Within GFN1-xTB (tight binding), orthorhombic C6PbSi5 in C222, No. 21 is found to have a harmonic average of the effective mass of holes over crystal directions of 0.815 m₀, an arithmetic mean of the Voigt and Reuss shear moduli of 119.8 GPa, a modulus of elasticity (Hill average) of 296.6 GPa, a Poisson's ratio (Hill) of 0.238 and a polycrystalline longitudinal elastic wave velocity vl of 8.491 km s⁻¹.
Within r2SCAN+D3(BJ), orthorhombic Bi4S3Te3 in Pmn2_1, No. 31 is found to have a harmonic average of the effective mass of holes over crystal directions of 0.651 m₀, a highest phonon frequency at q = 0 for the cell used in the calculation of 279.6 cm-1 and an enthalpy of mixing ΔH_mix from the Pnma end members Bi2S3 and Bi2Te3 of 55.16 meV per atom.
rhombohedral calcium gold phosphide Ca2AuP in R3m, No. 160 was studied in TASK, where its harmonic average of the effective mass of holes over crystal directions equals 1.169 m₀.
Within DFT (PBEsol), monoclinic CIn3N3Si in Pm, No. 6 is found to have a harmonic average of the effective mass of holes over crystal directions of 0.306 m₀, an arithmetic mean of the Voigt and Reuss shear moduli of 74.47 GPa, a modulus of elasticity (Hill average) of 192.4 GPa, a Poisson's ratio (Hill) of 0.292 and a Vickers hardness predicted by an empirical model of 11.24 GPa.
Li2CdCl2Br2 in Cmmm was studied in DFT (PBEsol) (remark: doubtful), where its harmonic average of the effective mass of holes over crystal directions equals 0.700 m₀.
Within TASK, rhombohedral AuFO2Sr2 in R-3m, No. 166 (remark: doubtful) is found to have a harmonic average of the effective mass of holes over crystal directions of 6.184 m₀.
cubic magnesium zinc selenide Mg3ZnSe4 in P-43m, No. 215 was studied in rMGGAC, where its harmonic average of the effective mass of holes over crystal directions equals 0.567 m₀.
Within HISS, AuAgCl6 in R-3 (remark: doubtful) is found to have a harmonic average of the effective mass of holes over crystal directions of 2.079 m₀.
orthorhombic indium aluminum oxide InAlO2 in Pna2_1, No. 33 was studied in DFT (PBEsol), where its harmonic average of the effective mass of holes over crystal directions equals 0.431 m₀, its arithmetic mean of the Voigt and Reuss shear moduli equals 29.61 GPa, its modulus of elasticity (Hill average) equals 68.13 GPa, its Poisson's ratio (Hill) equals 0.150 and its polycrystalline longitudinal elastic wave velocity vl equals 3.970 km s⁻¹.
Within DFT-LDA, K2InBiI4Br2 in P1 is found to have a harmonic average of the effective mass of holes over crystal directions of 0.165 m₀ and an enthalpy of mixing ΔH_mix from the R3 end members K2InBiBr6 and K2InBiI6 of 2.965 meV per atom.
triclinic indium aluminum gallium phosphide In2Al3GaP6 in P1, No. 1 was studied in r2SCAN meta-GGA, where its harmonic average of the effective mass of holes over crystal directions equals 0.294 m₀, its highest phonon frequency at q = 0 for the cell used in the calculation equals 443.4 cm-1 and its enthalpy of mixing ΔH_mix from the Cc end members InAl2P3 and InGa2P3 equals 0.788 meV per atom.
orthorhombic Mg2RaS2Se in Immm, No. 71 was studied in TASK, where its harmonic average of the effective mass of holes over crystal directions equals 0.538 m₀.
rhombohedral lithium zinc nitride Li4ZnN2 in R-3m, No. 166 was studied in DFT-LDA, where its harmonic average of the effective mass of holes over crystal directions equals 1.129 m₀.
Within r2SCAN meta-GGA, monoclinic sodium gold cobalt oxide Na2AuCoO4 in Cm, No. 8 (remark: doubtful) is found to have a harmonic average of the effective mass of holes over crystal directions of 4.712 m₀.
rhombohedral gallium aluminum arsenide Ga3Al4As7 in R3m, No. 160 was studied in OFR2, where its harmonic average of the effective mass of holes over crystal directions equals 0.200 m₀.
tetragonal barium aluminum sulfide BaAl2S4 in I422, No. 97 was studied in r2SCAN meta-GGA (remark: doubtful), where its harmonic average of the effective mass of holes over crystal directions equals 1.793 m₀.